Calculated properties

| crystal | symmetry | case | method | result |
|---|---|---|---|---|
| Hf3Co2Cu | P4/mmm | (110) surface, 6.7 Å film | DFT-r2SCAN | density of states within about 0.2 eV of the Fermi level 0.735 states/eV per atom |
| Sn7Ge4Si | P3m1 | - | DFT-r2SCAN | lattice constant a 4.373 Å; lattice constant c 21.52 Å |